[TM] SnGe2Si4 (space group R3m, rhombohedral), V_{Si}^× defect (site 5 of 8), 42-atom supercell, referenced to the pure elements (remark: doubtful: it includes the strain energy of another functional's geometry): formation energy = 1.19 eV
[HSE06] CoPtNiSi6 (space group P3m1), neutral Pt vacancy, 36-atom cell, from the pure elements (remark: doubtful: it includes the strain energy of another functional's geometry): formation energy = 3.55 eV
[r2SCAN+SOC] AuSn2Sb (space group R-3m, rhombohedral), H_{i}^× defect, 28-atom supercell, referenced to the pure elements (remark: doubtful: it includes the strain energy of another functional's geometry): formation energy = 0.83 eV
[LDA] Ca2Cu3NiAs4 (space group P-4m2, tetragonal), V_{As}^× defect (site 3 of 3), 30-atom supercell, referenced to the pure elements (remark: doubtful: it includes the strain energy of another functional's geometry): formation energy = 3.48 eV
[MACE-MPA-0 (machine-learned potential)] BaAgI3 (space group C2/m, monoclinic), V_{Ba}^× defect, 30-atom supercell, referenced to the pure elements: formation energy = 5.89 eV
[PBEsol] TaSi2C3 (space group Cm, monoclinic), Si_{i}^× defect, 36-atom supercell, referenced to the pure elements: formation energy = 2.32 eV
[PBEsol] Fe4Pt5Ni4 (space group P-1), neutral Fe vacancy, 26-atom cell, from the pure elements: formation energy = 1.56 eV
[HSE06] Ba2Pt3PdZn4 (space group P-4m2, tetragonal), V_{Zn}^× defect (site 2 of 3), 30-atom supercell, referenced to the pure elements (remark: doubtful: it includes the strain energy of another functional's geometry): formation energy = 1.39 eV
[PBEsol] BaPt2Sb2 (space group C2/m), neutral Ba vacancy, 40-atom cell, from the pure elements: formation energy = 3.79 eV
[LDA] Hf3Si (space group I4/mmm, tetragonal), V_{Hf}^× defect (site 2 of 2), 36-atom host supercell, Hf-rich regime (remark: doubtful: it includes the strain energy of another functional's geometry): formation energy = 1.56 eV
[r²SCAN] MgHgS2 (space group I-42d), neutral S interstitial, 40-atom cell, from the pure elements: formation energy = 1.17 eV
[rMS-RPBEl] Ti3MoRuCo (space group P4mm, tetragonal), Co_{Ru}^× defect, 24-atom supercell, referenced to the pure elements (remark: doubtful: it includes the strain energy of another functional's geometry): formation energy = 0.79 eV
[HSE06] HfFeIn5 (space group Pmmm), neutral Hf-on-Fe antisite, 28-atom cell, from the pure elements (remark: doubtful: it includes the strain energy of another functional's geometry): formation energy = 0.45 eV
[SevenNet-l3i5 (machine-learned potential)] Na2AgSbBr6 (space group R3, rhombohedral), V_{Br}^× defect (site 2 of 2), 30-atom supercell, referenced to the pure elements: formation energy = 1.43 eV
[PBEsol] Sc2NiAl8 (space group P4/mmm, tetragonal), Ni_{Al}^× defect (site 3 of 3), 44-atom supercell, referenced to the pure elements: formation energy = -0.06 eV
[PBEsol] CaLa2In9 (space group P4/mmm, tetragonal), V_{In}^× defect (site 1 of 4), 24-atom supercell, referenced to the pure elements: formation energy = 1.04 eV
[r²SCAN] Ta4IrCo (space group P4/mcc, tetragonal), V_{Ta}^× defect, 24-atom supercell, referenced to the pure elements: formation energy = 3.62 eV
[rVV10] TaW2MoSe8 (space group P-6m2, hexagonal), Mo_{W}^× defect, 36-atom supercell, referenced to the pure elements: formation energy = -0.42 eV
[PET-OMat-S (machine-learned potential)] Ag2GaGeTe4 (space group I-4, tetragonal), Ge_{Ag}^× defect (site 1 of 2), 32-atom supercell, referenced to the pure elements: formation energy = 0.96 eV
[WC] Pd6CuGa (space group P4/mmm, tetragonal), N_{i}^× defect, 32-atom supercell, referenced to the pure elements (remark: doubtful: it includes the strain energy of another functional's geometry): formation energy = 1.31 eV
[r²SCAN] MgCoCuO4 (space group Imma), neutral O vacancy (3-fold site), 28-atom cell, from the pure elements (remark: doubtful): formation energy = 3.60 eV
[HSE06] Mg3RuRh2Sn3 (space group P-62m, hexagonal), Mg_{i}^× defect, 27-atom supercell, referenced to the pure elements (remark: doubtful: it includes the strain energy of another functional's geometry): formation energy = 1.48 eV
[HSE06] LiH2AsOF6 (space group Imma, orthorhombic), V_{Li}^× defect, 44-atom supercell, referenced to the pure elements (remark: doubtful: it includes the strain energy of another functional's geometry): formation energy = 7.41 eV
[r2SCAN+D3(BJ)] TaSn2S2Se4 (space group P3m1, trigonal), V_{Ta}^× defect, 36-atom supercell, referenced to the pure elements: formation energy = 3.03 eV
[PBEsol] Zr3IrGa5 (space group P31m, trigonal), V_{Ga}^× defect (12-fold site), 27-atom supercell, referenced to the pure elements: formation energy = 2.00 eV
[r²SCAN] VW4CN4 (space group P3m1, trigonal), W_{V}^× defect, 40-atom supercell, referenced to the pure elements: formation energy = 2.30 eV
[HSE06] FrTl3I4 (space group Cmmm, orthorhombic), Tl_{I}^× defect (next to 1 Fr and 5 Tl), 32-atom supercell, referenced to the pure elements (remark: doubtful: it includes the strain energy of another functional's geometry): formation energy = 3.55 eV
[r2SCAN+D3(BJ)] Ga8Se3S5 (space group P1), neutral Se vacancy (site 1 of 3), 32-atom cell, from the pure elements: formation energy = 2.97 eV
[mBEEF] FeRh2S4 (space group I4_1/amd, tetragonal), C_{i}^× defect, 28-atom supercell, referenced to the pure elements (remark: doubtful: it includes the strain energy of another functional's geometry): formation energy = 1.82 eV
[PBEsol] Zr4O (space group R-3, rhombohedral), O_{i}^× defect, 30-atom host supercell, Zr-rich regime: formation energy = 0.33 eV
[PET-OMat-S+D3(BJ) (machine-learned potential)] GaAlS3 (space group Pnma, orthorhombic), Al_{Ga}^× defect, 40-atom supercell, referenced to the pure elements: formation energy = -0.97 eV
[PBEsol] Pt2Cu3Zn3 (space group Pmmm), neutral Cu-on-Pt antisite, 32-atom cell, from the pure elements: formation energy = 1.19 eV